Computed values

compound  symmetry  case  functional  remark  result
tetragonal In3Ru  P4_2/mnm, no. 136  substitutional tin impurity at the indium site, 8j site at (0.34, 0.34, 0.26)  r2SCAN with HSE06 band edges  -  (+1/0) donor level above the valence band 0.54 eV; (+1/0) donor level below the conduction band 0.02 eV
monoclinic O14PtSi2Sr8  C2, no. 5  substitutional aluminum impurity at the silicon site  r2SCAN with HSE06 band edges  further charges may be stable  (0/-1) acceptor level above the valence band 0.98 eV; (0/-1) acceptor level below the conduction band 3.05 eV
cubic Sc2O3  Ia-3  Al on Sc's site next to a vacancy of Sc  PBE0  the host may rearrange around Al_Sc–v_Sc(+2); the host may rearrange around Al_Sc–v_Sc(+1)  (+2/+1) double donor level above the valence band 1.10 eV
alpha-Al2O3  R-3c  F on O's site next to a vacancy of Al  r2SCAN  -  (0/-1) acceptor level above the valence band 0.85 eV; (-1/-2) double acceptor level above the valence band 1.16 eV
hexagonal yttrium scandate (YScO3)  P6_3cm, no. 185  substitutional magnesium impurity at the yttrium site, 4b site (1/3, 2/3, 0.04)  DD-RSH-CAM  further charges may be stable  (+1/-1) transition level above the valence band 1.95 eV; (+1/-1) transition level below the conduction band 4.50 eV
perovskite strontium stannate  Pnma, no. 62  strontium antisite on the tin site  HSE06  further charges may be stable  (0/-1) acceptor level above the valence band 0.71 eV; (0/-1) acceptor level below the conduction band 2.82 eV; (-1/-2) double acceptor level above the valence band 1.14 eV; (-1/-2) double acceptor level below the conduction band 2.40 eV
triclinic CaGe2O5  -  hydrogen interstitial  HSE06  -  (+1/-1) transition level above the valence band 4.23 eV; (+1/-1) transition level below the conduction band 0.39 eV
tetragonal copper(I) tetrathiomolybdate (Cu2MoS4)  P-42m, no. 111  substitutional magnesium impurity at the copper site  r2SCAN+rVV10 with HSE06 band edges  further charges may be stable  (+1/0) donor level above the valence band 0.89 eV; (+1/0) donor level below the conduction band 0.94 eV
AgScS2  P-3m1  Sc on Ag's site  r2SCAN with HSE06 band edges  further charges may be stable  (+2/+1) double donor level above the valence band 1.56 eV; (+2/+1) double donor level below the conduction band 0.38 eV
rhombohedral InO3Sc  R-3, no. 148  oxygen self-interstitial  r2SCAN with HSE06 band edges  -  (+2/+1) double donor level above the valence band 0.45 eV; (+2/+1) double donor level below the conduction band 4.42 eV; (+1/0) donor level above the valence band 0.94 eV; (+1/0) donor level below the conduction band 3.93 eV; (0/-2) transition level above the valence band 3.03 eV; (0/-2) transition level below the conduction band 1.84 eV
Ca2Ta2O7  C2/m  O vacancy, site 4i at 0.43 0 0.71  HSE06  -  (+2/+1) double donor level above the valence band 3.22 eV; (+2/+1) double donor level below the conduction band 3.03 eV; (+1/0) donor level above the valence band 3.87 eV; (+1/0) donor level below the conduction band 2.38 eV; (0/-1) acceptor level above the valence band 5.56 eV; (0/-1) acceptor level below the conduction band 0.69 eV
Li2SrGeS4  I-42m  Al on Ge's site  r2SCAN with HSE06 band edges  -  (0/-1) acceptor level above the valence band 0.68 eV; (0/-1) acceptor level below the conduction band 2.56 eV